Calculated properties

Formula; Space group; System; Functional; Remark; ΔHf [eV/atom]
triclinic Al2InN6Sc3; #2; ordered, space group P-1, 43% unlike pairs; LAK; doubtful: it includes the strain energy of another functional's geometry; -1.4
monoclinic ordered InAs0.625Sb0.375; #6; -; r2SCAN+rVV10; doubtful: it includes the strain energy of another functional's geometry; -0.3
hexagonal ordered W0.5Mo0.5Ni3; #187; -; MACE-MPA-0 (machine-learned potential); -; -0.1
monoclinic CdHfO3; #8; -; DFT-LDA; doubtful: it includes the strain energy of another functional's geometry; -2.7
orthorhombic HfSi6Ti5; #47; -; r2SCAN meta-GGA; -; -0.5
orthorhombic HfSi4TaTi2; #47; -; DFT (PBEsol); -; -0.5
cubic FeMnNi4O8; #216; -; PBE+U; -; -1.3
orthorhombic P4Rh; #71; -; PET-OMat-S (machine-learned potential); doubtful: it includes the strain energy of another functional's geometry; 0.1
tetragonal ordered GaP0.8Sb0.2; #82; -; DFT (PBEsol); -; -0.3
IrCo2; P-3m1; -; MACE-MPA-0 (machine-learned potential); not the ground state; 0.1
hexagonal Li2MnMo3O8; #186; -; AM05; doubtful: it includes the strain energy of another functional's geometry; -1.9
hexagonal AlNi6Sn2; #189; -; DFT (PBE); -; -0.2